{"compound": "scheelite-type yttrium chromate(V)", "system": "under biaxial strain of +2% in the (001) plane, other dimensions fixed", "method": "DFT-PBE", "mean nearest-neighbour distance [Å]": 1.843, "min. Y–1NN distance [Å]": 2.402, "maximum first-shell bond length around yttrium [Å]": 2.439}
{"compound": "rorisite (CaFCl)", "space_group": "P4/nmm", "system": "on the lattice of SrFCl", "method": "DFT (LDA)", "mean nearest-neighbour distance [Å]": 2.603, "average distance from the Ca site to its 4 nearest neighbors [Å]": 2.376}
{"compound": "Nb2CoNiSi2", "space_group": "R-3m", "system": "constrained to the W2CoNiSi2 lattice", "method": "DFT-PBEsol", "mean nearest-neighbour distance [Å]": 2.410, "average distance from the Nb site to its 10 nearest neighbors [Å]": 2.659}
{"compound": "Fe2Co3Ni3", "space_group": "Fmmm", "system": "under uniaxial strain of -4.5% in the [010] direction, other dimensions fixed", "method": "DFT-PBEsol", "mean nearest-neighbour distance [Å]": 2.404, "min. Fe–1NN distance [Å]": 2.404, "maximum first-shell bond length around iron [Å]": 2.464}
{"compound": "Zr3NbN4", "space_group": "Cmmm", "system": "shear strain of +2.25% between the [001] and [010] directions", "method": "DFT-PBEsol", "mean nearest-neighbour distance [Å]": 2.248, "min. N–1NN distance [Å]": 2.242, "maximum first-shell bond length around nitrogen [Å]": 2.265}
{"compound": "Pb2ZrNbO6", "space_group": "Fm-3m", "system": "shear strain of +2.25% between the [110] and [001] directions", "method": "DFT-PBE", "mean nearest-neighbour distance [Å]": 2.189, "min. Pb–1NN distance [Å]": 2.817, "maximum first-shell bond length around lead [Å]": 3.021}
{"compound": "InGa3N2As2", "space_group": "Pm", "system": "+2.25% biaxial strain in the (001) plane, other dimensions held", "method": "DFT-PBEsol", "mean nearest-neighbour distance [Å]": 2.158, "min. Ga–1NN distance [Å]": 1.999, "maximum first-shell bond length around gallium [Å]": 2.093}
{"compound": "Ti4AlGeC2", "space_group": "P-6m2", "system": "under biaxial strain of +2.4% in the (0001) plane, other dimensions fixed", "method": "DFT-PBE", "mean nearest-neighbour distance [Å]": 2.323, "min. Ge–1NN distance [Å]": 2.797, "maximum first-shell bond length around germanium [Å]": 3.152}
{"compound": "ordered In0.5Ga0.25Al0.25N", "space_group": "I-4", "system": "shear strain of +3% between the [100] and [001] directions", "method": "DFT-PBEsol", "mean nearest-neighbour distance [Å]": 1.967, "min. N–1NN distance [Å]": 1.890, "maximum first-shell bond length around nitrogen [Å]": 2.164}
{"compound": "Y2PtPdBi2", "space_group": "R3m", "system": "shear strain of +3.38% between the [11-20] and [1-100] directions", "method": "DFT-PBEsol", "mean nearest-neighbour distance [Å]": 2.846, "min. Y–1NN distance [Å]": 2.841, "maximum first-shell bond length around yttrium [Å]": 2.905}
{"compound": "RhNi2Cu2Al5", "space_group": "Cm", "system": "shear strain of +3% between the [001] and [010] directions", "method": "DFT-PBEsol", "mean nearest-neighbour distance [Å]": 2.418, "min. Rh–1NN distance [Å]": 2.438, "maximum first-shell bond length around rhodium [Å]": 2.879}
{"compound": "ordered In0.25Al0.75P", "space_group": "R3m", "system": "constrained to the InGa3P4 lattice", "method": "DFT-PBE", "mean nearest-neighbour distance [Å]": 2.402, "average distance from the Al site to its 4 nearest neighbors [Å]": 2.408}